Simulation summary

crystal; space group; case; method; remark; result
In-Ga-O in the amorphous phase (In:Ga at. ratio 2:1); -; "In atom (bonded to 4 O and 1 H; to 5 O without the defect; 1.82 Å from the defect) at an O vacancy with one H 4.3 Å away (charge -1; as H on metal; the missing O was bonded to 2 In and 1 Ga; the metals nearest to the vacant site are In at 1.8 Å, In at 2.0 Å, In at 2.2 Å, In at 2.3 Å and In at 3.8 Å)"; DFT-r2SCAN; "such values missed their lab check, which had only other elements; a learned potential made the glass; it may ionize in a larger cell; metals trap two of the electrons, and in HSE06 such forms are almost never as stable as charge +1"; "¹¹⁵In C_Q -139 MHz; EFG asymmetry parameter η 0.76"
reaction intermediate of MoO2Cl2 + BBr3 → MoO2BrCl + BBr2Cl (ligand exchange, gas phase); -; singlet state, after bond formation but before bond cleavage; r2SCAN-D4//ωB97X-D3(BJ); not checked against measurements; enthalpy relative to the separated reactants at 298 K 30.5 kJ/mol
indium(III) phosphide; -; Pd dopant on an In site (PdIn), N↑ − N↓ equivalent to 3 μB at q = 0 and 2 μB at q = -1; DD-r2SCAN; "the spin is unsure; from an extrapolated curve; such barriers missed their lab check, and real ones can be far lower"; electron capture barrier Eb (classical, CCD, initial charge state q = 0) 0.47 eV
aluminum antimonide; -; O dopant on a Sb site (OSb), charge state +1, off-center O, free-carrier scattering neglected; r2SCAN + T-matrix and Boltzmann transport; "this method missed its lab check on dopants that give free carriers; the defect's scattering is probably a little low"; "number density of defects degrading the 300 K lattice thermal conductivity by 10% 1.4e+18 per cm³; number density of defects degrading the 300 K lattice thermal conductivity by 50% 1.7e+19 per cm³"
the reaction Mo(C6H6)2(g) + 2 SiH3N(CH3)2(g) → MoSi2(s) + 2 C6H6(g) + 2 CH3NCH2(g) + 4 H2(g); -; -; r2SCAN+rVV10//rev-vdW-DF2; this method missed its lab check, putting depositions too far uphill; "reaction energy from total electronic energies -0.02 eV; reaction free energy ΔG(T = 200 °C, pi = 1 bar for each gas) -3.48 eV; reaction free energy ΔG(T = 300 °C, pi = 1 bar for each gas) -4.10 eV; reaction free energy ΔG(T = 400 °C, pi = 1 bar for each gas) -4.73 eV"
the aqueous reaction SiF3(SiH2CH3) + HF → SiH3(CH3) + SiF4; -; undissociated molecules at 1 mol/L in pure water, no explicit solvent; PBE0-D3(BJ)/SMD//B3LYP-D4; "checked against only a few measurements; the continuum hydrates HF too weakly"; reaction free energy at 25 °C -111.7 kJ/mol
the aqueous cleavage of the Ta-O bond of TaO(OH)2-OTaO(OH)2 (a cluster model of Ta2O5) by HF; -; 6 further explicit waters, etchant at 1 mol/L, a path on which the metal first binds the new group; ωB97M-V/C-PCM//B3LYP-D4; "this method missed its lab check; includes the metal's uptake of water; the metal may hold too few waters; forms with a further bridge, which can be much lower, were left out"; ΔGPC relative to isolated reactants (T = 25 °C) -144.0 kJ/mol
2H-molybdenum ditelluride; -; Ti interstitial (Ti_i); DD-RSH-CAM; "a lower state may be missing; less sure for a partly filled d or f shell; this method missed its lab check"; "(0/-1) charge transition level above the VBM 0.77 eV; (0/-1) charge transition level below the CBM 0.37 eV"
amorphous Na2Si2O5 with one added Mg atom; -; charge state +2, averaged over cells; DFT-r2SCAN; a learned potential made the glass; "Bader charge of Mg at the start of migration 1.75 e; total spin moment at the initial state (IS) of the hop 0.0 Bohr magnetons; nearest-neighbor distance of Mg in the initial state of migration 1.90 Å; E_strain(IS) of the amorphous host, migration 4.41 eV"
bare (110)-oriented RuO2 surface; -; ordered monolayer of the carboxylic acid C13H26O2 (R-COOH → RCOO* + H*, R = dodecyl, H* on a surface anion), molecular coverage 5.1 nm⁻², 2 per periodic cell; r2SCAN+rVV10 on rev-vdW-DF2 geometries; "not checked against measurements; r2SCAN+rVV10's magnetism here may be an artefact; not every molecule is bonded to the surface; protons moved, so the layer isn't quite the equation's product; without spin, though the layer may be magnetic"; average reaction energy per adsorbate (uncoated surface and gas as reference, negative = favourable) -2.84 eV
GaAs(110) (clean surface); -; Zr atom (bonded to 3 N and 5 C, and to As of the surface) of intact adsorbed ZrCp(NMe2)3, adsorbed at an areal density of 0.74/nm²; r2SCAN on r2SCAN+rVV10 geometries; -; "ground-state partial charge on Zr from Bader analysis 2.24 e; q_Bader(Zr) with the core hole (hole charge included) 2.09 e; Bader electrons gained by the adsorbate upon core-hole creation (overestimates the charge transfer) 0.25"
wet-etch step in which aqueous OH⁻ breaks the Si-O bond of the SiO2 cluster model Si(OH)F2-OSiH3; -; 1 M etchant, 6 more waters treated explicitly, associative channel; B3LYP-D4/C-PCM; this method missed its lab check; ΔG(lower → upper point) at T = 25 °C using the barrier-determining pair from ωB97M-V 53.7 kJ/mol
Ga3AlP4; No. 215; Co dopant on a Ga site (CoGa), alloy with ordered site occupancies; DFT-HSE06; this method missed its lab check on levels; "zero-phonon line for electron capture in charge state 0 2.02 eV; reorganisation energy λ for electron capture by a centre of charge 0 0.17 eV; avg. phonon energy (e⁻ capture at q = 0) 35 meV; lower bound on the Huang–Rhys factor S for electron capture in charge state 0 5.0; configuration-coordinate crossing-point barrier for electron capture by the 0 charge state 4.99 eV; PL band maximum ħω_max for radiative capture of a CBM electron in charge state 0 1.85 eV"
α-cristobalite SiO2(101) slab bearing 4.9 single silanols (≡Si-OH) per square nanometer of surface; -; "band of the O-H stretch of hydrogen-bonded OH bonded to Si (the higher in wavenumber of 2 such; one mode per cell) at the reacting site after the step Ge-O-H* + Hf(NMe2)4 → Ge-O-Hf(NMe2)3* + HNMe2 (earlier: GeCl4 binds at O-H and loses Cl as HCl, then H2O replaces the grafted group's Cl with OH, releasing HCl (three times)), slab model with a cell area of 1.6 nm²"; DFT-PBEsol; "such values missed their lab check in r2SCAN+rVV10; the product may have lower forms"; harmonic wavenumber 3176 cm⁻¹
silicon carbodiimide nitride; No. 41; P interstitial (P_i); DD-RSH-CAM; "a lower state may be missing; this method missed its lab check on levels"; "ZPL (h⁺ capture at q = -1) 3.80 eV; relaxation energy for hole capture in charge state -1 1.48 eV; average phonon energy for hole capture in charge state -1 86 meV; classical energy barrier for hole capture by multiphonon emission at charge -1 0.91 eV; Eem (radiative h⁺ capture, initial charge -1) 2.32 eV; photoluminescence linewidth at room temperature for recombination of a valence-band hole with the defect in charge state -1 0.87 eV"
SnF4(001); -; reaction Sn* + 4 F* + 2 CH3COOH(g) → Sn vacancy + SnF2(CH3COO)2(g) + 2 HF(g) at a top Sn atom (originally bonded to 6 F), 1.65 nm² cell; HSE06-D3(BJ)//r2SCAN+rVV10; r2SCAN+rVV10 missed its lab check on which materials etch; net reaction energy per atom removed 3.40 eV
bare alpha-Al2O3 (0001); -; "Cl atom (in Cl3Si; bonded to Si, and to Al of the surface; one of 2 alike) of the adsorbed product of the step SiCl3* → SiCl2* + Cl* (earlier: Si2Cl6 dissociates at its bond to SiCl3; SiCl3 = trichlorosilyl), adsorbed at an areal density of 0.73/nm²"; PBEsol ΔSCF on r2SCAN+rVV10 geometries; "its lab check passed, but had no case like this; the product may have lower forms"; BE(Cl 2p3/2) relative to E_vac of the surface prior to adsorption (single-line experimental calibration) 204.37 eV
cristobalite-like germanium diselenide; No. 122; Au dopant on a Ge site (AuGe); r2SCAN+rVV10 with HSE06 band edges; such peaks were too low in GaN; PL band maximum ħω_max for radiative capture of a CBM electron in charge state 0 1.51 eV
amorphous multicomponent oxide with In, Ga and Zn cations in a mole ratio of 2:3:1; -; "O atom (bonded to 3 Ga; 3.58 Å from the defect) at interstitial H (charge +1; as a hydroxyl; nearest metals Ga at 2.3 Å, In at 2.6 Å, In at 2.7 Å, In at 2.9 Å and In at 2.9 Å)"; HSE06 on r2SCAN geometries; "such values missed their lab check; a learned potential made the glass"; oxygen-17 quadrupolar coupling C_Q 5.56 MHz
Σ51 (117)[1-10] symmetric tilt grain boundary in fcc Cu; -; uniaxial strain normal to the GB at 0 K (transverse lattice clamped), 48-site supercell, 2.5 Å minimum lateral extent, 12 Å between boundaries, 450 eV cutoff, strain measured from the clean bicrystal; DFT-r2SCAN; not fully relaxed; "r_void (largest void, to the closest nucleus) at 24% applied strain 3.3 Å; maximum interatomic lateral slip at 24% strain 3.3 Å"
a-Al2O3-coated a-SiO2; -; "Al atom (bonded to 3 O at 1.68 to 1.79 Å and 1 H at 1.69 Å; bonded to the added H; 1.2 Å into the amorphous Al2O3 from the interface) at an O vacancy with added H (charge +1; 1.1 Å into the amorphous Al2O3 from the interface) in a stack"; HSE06 ΔSCF; "atoms' shifts narrowly missed their lab check; one small model of the interface; the frozen core made Al's shifts 12% off in test molecules"; Al 2p core-level shift relative to the same atom in the defect-free structure 0.62 eV
SiH3N(CH3)2* → SiH2N(CH3)2* + H* on Co/Si-terminated CoSi(100) with 3.2 Me-amd per nm²; -; 1.56 nm² cell, Me-amd: N,N'-dimethylacetamidinate; harmonic transition-state theory on rev-vdW-DF2; "this method missed its lab check on clean surfaces' barriers; it may split as it lands; the layer has a lower arrangement that the search missed; may be too fast, as any rise to the separated fragments isn't counted"; "log10 of the rate constant of the forward reaction in s⁻¹ at 200 °C 11.8; log10 of the rate constant of the forward reaction in s⁻¹ at 300 °C 12.1; log10 of the rate constant of the forward reaction in s⁻¹ at 400 °C 12.3"
CH2CHCH2 on Si-terminated MnP-type RhSi(011) (cell axes b < a < c) pre-covered with 10.1 Si/nm²; -; periodic surface cell of 1.58 square nanometres; RPBE//rev-vdW-DF2; "the same calculation in rev-vdW-DF2 missed its lab check on clean surfaces; the surface itself rearranges; an adsorbed state may be short-lived; the search may have missed a lower arrangement of the layer"; "E_form using CH4 gas and H2 gas as references 3.07 eV; ΔE_ads relative to the clean surface (positive = weaker adsorption) 0.02 eV"
Al diffusion along the Σ7 (21-30)[0001] symmetric tilt grain boundary in hcp Ru; -; -; RPBE; the same calculation in r2SCAN missed its lab check; "relative stability of substitutional Al (energy above the lowest-energy Al state there) 0.00 eV; energy difference between the substitutional Al–vacancy pair on Ru sites and the most stable state of Al there 0.81 eV; ΔE of the Al interstitial or interstitialcy vs. the most stable Al configuration there 1.35 eV"
amorphous multicomponent oxide with In, Ga and Zn cations in a mole ratio of 1:1:4; -; hydroxyl's O at interstitial H (charge +1); LAK on r2SCAN geometries; "such values missed their lab check; a learned potential made the glass; most sites include a lasting rearrangement of the glass"; "unsigned ¹⁷O QCC (C_Q), avg. of 23 sites 5.36 MHz; ¹⁷O NMR quadrupolar coupling magnitude abs(C_Q), lowest of 23 sites 3.75 MHz; maximum magnitude of the ¹⁷O quadrupolar coupling constant C_Q over 23 sites 7.55 MHz; standard deviation (1σ) of the magnitude of the ¹⁷O quadrupolar coupling constant C_Q over 23 sites 0.94 MHz; ¹⁷O NMR quadrupolar coupling magnitude abs(C_Q), averaged over the 4 sites with 1 O–Ga and 2 O–Zn bonds each 5.20 MHz; ¹⁷O NMR quadrupolar coupling magnitude abs(C_Q), averaged over the 6 sites with 1 O–In and 2 O–Zn bonds each 4.91 MHz"
Si52N56H16 model of Si-rich a-SiN:H with 13% hydrogen content; -; reaction Si-Si + H2 → Si-H + H-Si of one molecule with one Si-Si bond, one 2.37 Å Si–Si bond chosen for a low-energy product, attacked Si bonded to 3 N and 1 Si, leaving Si bonded to 3 N and 1 Si at 98°, 98° and 117° to the bond; PBE0-D3(BJ) on r2SCAN+rVV10 geometries; "barely checked against measurements; the glass is a bond-switching model; probably about 0.2 eV too low, to judge by coupled cluster on molecules; the highest of 2 saddles"; "transition state energy ETS (referenced to the free gas and pristine glass) 2.89 eV; activation energy relative to the molecule's lowest-energy state next to the bond 3.01 eV"
a-HfO2-coated a-InGa3Zn2O8; -; "O atom (bonded to 2 Ga at 1.81 to 1.89 Å and 1 Zn at 1.92 Å; 3.8 Å from the defect's centre; 5.7 Å into the amorphous InGa3Zn2O8 from the other interface) at an O vacancy with added 2 H (charge +2; 5.9 Å into the amorphous InGa3Zn2O8 from the interface) in a stack"; PBEsol ΔSCF on HSE06 geometries; "atoms' shifts narrowly missed their lab check; one small model of the interface; includes a wider rearrangement of the stack; atoms move off their sites; the passivant doesn't stay bonded at the defect"; "O 1s core-level shift relative to the same atom in the defect-free structure -0.19 eV; initial-state term of ΔEB(O 1s) relative to the same atom in the defect-free model -0.33 eV; final-state contribution to the O 1s core-level shift relative to the same atom without the defect 0.14 eV"
one F atom on free-standing monolayer h-BN, six-atom hole of one ring; -; at the saddle point for passage through the sheet; r2SCAN+rVV10; the top is no saddle, but the path's highest minimum; net spin magnetic moment μs 1 Bohr magnetons
amorphous In-Ga-Zn oxide (In:Ga:Zn = 1:4:1); -; "Ga atom (bonded to 4 O; 3.22 Å from the defect) at interstitial H (charge +1; as a hydroxyl; nearest metals Ga at 2.3 Å, In at 2.8 Å, Ga at 3.0 Å, Zn at 3.1 Å and Ga at 3.2 Å)"; DFT-r2SCAN; "not checked against measurements; a learned potential made the glass; includes a lasting rearrangement of the glass; without the cell's charged background, about 0.2 eV higher per unit of positive charge; with the core hole its sign may differ"; "initial-state Ga 1s core-level shift (CLS) from the mean Ga binding energy in the defect-free film -0.48 eV; initial-state Ga 1s core-level binding energy shift relative to the same atom in the defect-free structure -0.03 eV"
gallium(III) nitride; -; Ca dopant on a Ga site adjacent to a S dopant on a N site (CaGa–SN), charge +1, spin 1/2, about Cs symmetry, nucleus: Ga with 4 N at 1.93 to 1.95 Å, 3.34 Å from the atom with the most spin; DD-PBE0 on HSE06 geometries; -; "nuclear quadrupole coupling constant (NQCC) of gallium-69 -4.00 MHz; integrated spin magnetization in the atom's Voronoi volume -0.002 electrons"
β-ZrF4(-111) surface; -; reaction Zr(C2H5)3* + F* → Zr vacancy + ZrF(C2H5)3(g) at a top Zr atom (originally bonded to 6 F), in-plane supercell area: 1.80 nm2; RPBE//r2SCAN+rVV10; not checked against measurements; desorption energy (E_des) of the etch product -0.06 eV
gas-phase ligand exchange between Pt(CH2CHCH2)2 and SiCl(CH3)3 to form Pt(CH2CHCH2)Cl and Si(CH2CHCH2)(CH3)3; -; -; ωB97X-D3(BJ); -; "length of the newly formed Pt–Cl bond in the first product 2.24 Å; Pt–Cl Mayer bond order in the first product (new bond) 0.94; partial atomic charge (Hirshfeld) on Pt in product 1 0.25 e; length of the new silicon–carbon bond in the second reaction product 1.89 Å; Mayer bond order (MBO) of the newly formed Si–C bond in the second product 1.03; Hirshfeld charge on Si in the second product 0.39 e"